Calculations on Nb3Ni (Pm-3n) with DFT (r2SCAN) yield a shear modulus μ of 85 GPa and a modulus of elasticity of 221 GPa.
With the study of doping limits (r2SCAN+rVV10, against HSE06's band edges), we obtain for MgZnS2 (P-4m2) a CBM energy minus n-type Fermi-level pinning energy of 0.11 eV and a p-type Fermi level limit above Ev of 0.16 eV.
Calculations on the neutral selenium vacancy in NaCuSe (P4/nmm) (Se-rich) with r2SCAN+rVV10 yield a ΔEf of 3.10 eV.
With DFT (r2SCAN), we obtain for the (110) surface of Co2TiGe (Fm-3m) a r²SCAN adsorption energy of Cl of -2.387 eV.